Simulation summary

| formula | space group | theory | result | lab value |
|---|---|---|---|---|
| Ni(VO)₂(PO₄)₂ | P2₁/c, no. 14 | r2SCAN+U | largest on-site spin moment (sphere-integrated) 1.70 μ_B; stabilization energy of the best altermagnetic state over the best competing magnetic state -1.5 meV per magnetic atom | - |
| distorted trirutile CrTa₂O₆ | - | r2SCAN+U | largest on-site spin moment (sphere-integrated) 3.07 μ_B; mean spin splitting ⟨ΔE_s⟩ of the filled bands (topmost 1 eV) 0.024 eV; mean spin splitting ⟨ΔE_s⟩ of the empty bands (lowest 1 eV) 0.051 eV; stabilization energy of the best altermagnetic state over the best competing magnetic state 1.2 meV per magnetic atom | - |
| Cr₂IrPt | Pmm2, no. 25 | r2SCAN meta-GGA | largest on-site spin moment (sphere-integrated) 2.82 μ_B | - |
| Ra₂UZrO₆ | Fm-3m, no. 225 | r2SCAN+U | largest on-site spin moment (sphere-integrated) 1.66 μ_B | - |
| MnPt₅ | P-62m, no. 189 | r2SCAN meta-GGA | largest on-site spin moment (sphere-integrated) 4.11 μ_B | - |
| Fe₂SnI₈ | C2/m, no. 12 | r2SCAN+U+rVV10 | largest on-site spin moment (sphere-integrated) 3.79 μ_B | - |
| MnRu3Si2 | P4/mmm | r2SCAN meta-GGA | largest on-site spin moment (sphere-integrated) 3.58 μ_B | - |
| Li₂Ag(CO₃)₂ | P-1, no. 2 | r2SCAN meta-GGA | largest on-site spin moment (sphere-integrated) 0.47 μ_B | - |
| Ti2CoNiRh2Al2 | P-4m2 | r2SCAN meta-GGA | largest on-site spin moment (sphere-integrated) 1.44 μ_B | - |
| Mg₄MnPt₅ | P4/mmm, no. 123 | r2SCAN meta-GGA | largest on-site spin moment (sphere-integrated) 4.09 μ_B | - |
| Zr₅TiGa₃ | P6₃/mcm, no. 193 | r2SCAN meta-GGA | largest on-site spin moment (sphere-integrated) 1.20 μ_B; stabilization energy of the best altermagnetic state over the best competing magnetic state -2.5 meV per magnetic atom | - |
| Hf₂Sb | I4/mmm, no. 139 | r2SCAN meta-GGA | largest on-site spin moment (sphere-integrated) 0.16 μ_B | - |
| MgCo₃Ga₂ | P4/mmm, no. 123 | r2SCAN meta-GGA | largest on-site spin moment (sphere-integrated) 1.10 μ_B | - |
| CsK₂Mn(PO₄)₂ | C2/m, no. 12 | r2SCAN+U | largest on-site spin moment (sphere-integrated) 3.42 μ_B | - |
| Cu2MnSnSeS3 | Cm | r2SCAN meta-GGA | largest on-site spin moment (sphere-integrated) 4.16 μ_B | - |
| Ag₂NiGeS₄ | P1, no. 1 | r2SCAN meta-GGA | largest on-site spin moment (sphere-integrated) 1.34 μ_B | - |
| Ca6Co(CN2)2N3 | P21212 | r2SCAN meta-GGA | largest on-site spin moment (sphere-integrated) 1.59 μ_B; stabilization energy of the best altermagnetic state over the best competing magnetic state -8.4 meV per magnetic atom | - |
| Na₃MnIn₃Br₈ | R-3m, no. 166 | r2SCAN+U+rVV10 | largest on-site spin moment (sphere-integrated) 4.59 μ_B | - |
| Nb₆Mo₃Fe | P2₁/m, no. 11 | r2SCAN meta-GGA | largest on-site spin moment (sphere-integrated) 2.22 μ_B | - |
| AgCdF₆ | P-1, no. 2 | r2SCAN meta-GGA | largest on-site spin moment (sphere-integrated) 0.39 μ_B | - |
| MgVBO₄ | Cmcm, no. 63 | r2SCAN+U | largest on-site spin moment (sphere-integrated) 1.50 μ_B; stabilization energy of the best altermagnetic state over the best competing magnetic state -1.9 meV per magnetic atom | - |
| Ba₃BiFe₂O₉ | P-3m1, no. 164 | r2SCAN+U | largest on-site spin moment (sphere-integrated) 3.77 μ_B | - |
| BaMnTeO₆ | P312, no. 149 | r2SCAN+U | largest on-site spin moment (sphere-integrated) 2.63 μ_B | - |
| Ti₃NbO₈ | Cmc2₁, no. 36 | r2SCAN+U | largest on-site spin moment (sphere-integrated) 0.28 μ_B; mean spin splitting ⟨ΔE_s⟩ of the filled bands (topmost 1 eV) 0.004 eV; mean spin splitting ⟨ΔE_s⟩ of the empty bands (lowest 1 eV) 0.012 eV; stabilization energy of the best altermagnetic state over the best competing magnetic state 0.2 meV per magnetic atom | - |
| PbMn(PO₄)₂ | C2/m, no. 12 | r2SCAN+U | largest on-site spin moment (sphere-integrated) 2.54 μ_B | - |
| Fe₃Am(BO₃)₄ | C2, no. 5 | r2SCAN+U | largest on-site spin moment (sphere-integrated) 5.45 μ_B | - |
| CsNi(SCN)₃ | P2₁/c, no. 14 | r2SCAN meta-GGA | largest on-site spin moment (sphere-integrated) 1.57 μ_B; mean spin splitting ⟨ΔE_s⟩ of the filled bands (topmost 1 eV) 0.005 eV; mean spin splitting ⟨ΔE_s⟩ of the empty bands (lowest 1 eV) 0.00 eV; stabilization energy of the best altermagnetic state over the best competing magnetic state 0.2 meV per magnetic atom | - |
| TlMnCl₃ | Pnma, no. 62 | r2SCAN+U | largest on-site spin moment (sphere-integrated) 4.47 μ_B; mean spin splitting ⟨ΔE_s⟩ of the filled bands (topmost 1 eV) 0.017 eV; mean spin splitting ⟨ΔE_s⟩ of the empty bands (lowest 1 eV) 0.014 eV; stabilization energy of the best altermagnetic state over the best competing magnetic state 4.7 meV per magnetic atom | TlMnCl3 (phase not stated): ordered moment = 4.7 μB (for Mn, 77 K) |
| ScTiGe | P4/nmm | r2SCAN meta-GGA | largest on-site spin moment (sphere-integrated) 0.68 μ_B | - |
| marcasite NaO₂ | - | r2SCAN meta-GGA | largest on-site spin moment (sphere-integrated) 0.31 μ_B; stabilization energy of the best altermagnetic state over the best competing magnetic state -11 meV per magnetic atom | - |
| CaLaCr₂O₆ | Pmn2₁, no. 31 | r2SCAN+U | largest on-site spin moment (sphere-integrated) 2.24 μ_B; stabilization energy of the best altermagnetic state over the best competing magnetic state -5.0 meV per magnetic atom | - |
| ScCr₆Ge₆ | Amm2, no. 38 | r2SCAN meta-GGA | largest on-site spin moment (sphere-integrated) 2.66 μ_B | - |